Calculated properties

According to transition-state theory on r2SCAN+rVV10, the reaction [C4H9S]* + HfCp(OMe)3 → OMe* + [C4H9S]Hf(C5H5)(OMe)2 (HfCp(OMe)3 = (cyclopentadienyl)trimethoxohafnium) at a full inhibitor layer of butanethiol (bound by BuSH + OH* → C4H9S* + H2O; 3.3 per nm²) on amorphous HfO₂ with 6.7×10¹⁴ OH/cm² (A = 1.19 nm², P = 10 Pa) (remark: not checked against measurements; from a constrained structure, not a true saddle; one patch of a glass that a learned potential made; with estimated vibrations) has an Arrhenius parameter E_a for the rate constant from the adsorbed state at 250 °C of 0.20 eV, a log10 of the pre-exponential factor for the reaction from the adsorbed state in s⁻¹ at 250 °C of 7.3, a log k (base 10, k in s⁻¹) for the surface reaction from the adsorbed state at 250 °C of 5.3 and a log10 of the reaction probability per impingement at T = 250 °C of -6.9.